ωB97X-D3(BJ) gives gaseous AlCl3(SMe2) (name: trichloro(dimethyl sulfide)aluminium) a largest Cl-Al-S angle of 102 degrees.